First-principles data

r²SCAN+rVV10 gives hexagonal BN(0001) grown on tetragonal BaCu2O2(101) a separation work of 0.331 J/m², a shortest film–substrate distance of 3.12 angstrom and an interface dipole Δ of 0.0942 eV.
r²SCAN+rVV10 predicts that B3 AlSb(110) grown on orthorhombic Ca2Ge(011) has a separation work of 1.13 J/m², a shortest film–substrate distance of 2.55 angstrom and an interface dipole Δ of 1.93 eV.
r²SCAN+rVV10 gives Fm-3m CaF2(110) on I-42d CuGaS2(110) a separation work of 0.790 J/m², a shortest film–substrate distance of 1.91 angstrom and an interface dipole Δ of -2.15 eV.
r²SCAN+rVV10 predicts that monoclinic Ta6S(001) grown on orthorhombic NiGe(001) has a separation work of 4.64 J/m², a shortest film–substrate distance of 2.50 angstrom and a Φ(Ta6S) − Φ(NiGe) of -0.842 eV.
r²SCAN+rVV10 with HSE06 band edges predicts that the orthorhombic GdScO3(110)/hexagonal MoS2(0001) heterojunction (remark: 4f levels left out) has a valence band offset (GdScO3 relative to MoS2) of -0.476 eV and a conduction band offset (GdScO3 relative to MoS2) of 4.36 eV.
r²SCAN+rVV10 gives cubic CoAl(100) grown on fcc Cu(100) a separation work of 3.88 J/m², a shortest film–substrate distance of 2.27 angstrom and a Φ(CoAl) − Φ(Cu) of -0.322 eV.
r²SCAN+rVV10 with HSE06 band edges gives MoS2/WSe2 bilayer (remark: this method failed a lab check: barrier for holes) a valence band offset (WSe2 relative to MoS2) of 0.986 eV.
r²SCAN+rVV10 with HSE06 band edges predicts that the rhombohedral GeSb2Te4(0001)/anosovite-type Ta3N5(001) heterojunction has a valence band offset (GeSb2Te4 relative to Ta3N5) of 0.400 eV and a conduction band offset (GeSb2Te4 relative to Ta3N5) of -1.61 eV.
r²SCAN+rVV10 with HSE06 band edges gives the cubic K2O(111)/hexagonal MoTe2(0001) heterojunction a valence band offset (K2O relative to MoTe2) of 0.195 eV and a conduction band offset (K2O relative to MoTe2) of 2.20 eV.
r2SCAN predicts that a Ta3Cu electrode on ZrO2 (remark: a learned potential made the glass; this method failed a lab check: effective work function on HfO₂) has an EWF of 4.03 eV.
r²SCAN+rVV10 predicts that orthorhombic MgSiN2(010) grown on cubic Si(110) has a separation work of 2.30 J/m², a shortest film–substrate distance of 1.77 angstrom and an interface dipole Δ of -1.47 eV.
r²SCAN+rVV10 predicts that R-3m TlBiTe2(10-14) on P-4m2 HgCdTe2(100) [zincblende (110)], fit 3 has a separation work of 0.442 J/m², a shortest film–substrate distance of 2.88 angstrom and an interface dipole Δ of -0.297 eV.
r²SCAN+rVV10 gives orthorhombic CaAg(001) grown on cubic FeCo(110) a separation work of 2.35 J/m², a shortest film–substrate distance of 2.69 angstrom and a Φ(CaAg) − Φ(FeCo) of -1.83 eV.
HSE06 + SOC predicts that the ZnSe–ZnS heterointerface, strained to Zn0.4375Mg0.5625S (001) has a conduction band offset (ZnS relative to ZnSe) of 0.186 eV, a valence band offset (ZnSe relative to ZnS) of 0.638 eV, a calculated band gap of ZnSe of 2.33 eV and a calculated band gap of ZnS of 3.16 eV.
r²SCAN+rVV10 predicts that HfSiS/ML α-In2Se3 (tetrahedral In down) has an ideal work of separation (unrelaxed) of 0.292 J/m², a sheet-to-surface distance of 3.12 angstrom, a work function Φ of the contact of 4.71 eV and a vacuum level with the sheet relative to that without it of 1.28 eV.
r²SCAN+rVV10 with HSE06 band edges predicts that the anti-K2NiF4-type Ca4P2O(001)/trigonal SiO2(01-11) heterojunction has a valence band offset (Ca4P2O relative to SiO2) of 4.53 eV and a conduction band offset (Ca4P2O relative to SiO2) of -1.30 eV.
r²SCAN+rVV10 gives face-centered cubic Al(100) grown on tetragonal YSi2(001) a separation work of 2.25 J/m², a shortest film–substrate distance of 2.59 angstrom and a Φ(Al) − Φ(YSi2) of -0.223 eV.
r²SCAN+rVV10 gives monoclinic Nb6C5(11-1) grown on orthorhombic BaPdS2(110) (remark: this method failed a lab check: work of separation) a separation work of 2.42 J/m².
HSE06 + SOC gives the MgS–ZnMgSe (Zn content 68.75%) heterointerface, strained to GaAs (001) a conduction band offset (Zn0.6875Mg0.3125Se relative to MgS) of -0.508 eV, a valence band offset (MgS relative to Zn0.6875Mg0.3125Se) of -1.44 eV, a calculated band gap of MgS of 4.53 eV and a calculated band gap of Zn0.6875Mg0.3125Se of 2.59 eV.
r²SCAN+rVV10 with HSE06 band edges predicts that the orthorhombic WP2(010)/monoclinic Nb2O5(001) interface (remark: this method failed a lab check: a barrier's change between two metals on one substrate) has a Schottky barrier Φn of 0.308 eV and a Schottky barrier Φp of 3.80 eV.
r²SCAN+rVV10 with HSE06 band edges predicts that F-43m BAs(111)A on P-3m1 Pr2O2S(0001), fit 2 (remark: 4f levels left out) has a valence band offset (BAs relative to Pr2O2S) of 1.93 eV and a conduction band offset (BAs relative to Pr2O2S) of -0.190 eV.
r²SCAN+rVV10 with HSE06 band edges gives the monoclinic InTaO4(110)/brownmillerite Ca2Al2O5(010) heterojunction, fit 2 a valence band offset (InTaO4 relative to Ca2Al2O5) of -1.28 eV and a conduction band offset (InTaO4 relative to Ca2Al2O5) of -1.21 eV.
r2SCAN predicts that MoSi2 on AlAs(110) has an interfacial energy σ of 1.93 J/m².
r2SCAN gives HfCuGeAs [#129] an incompressibility of 130 GPa.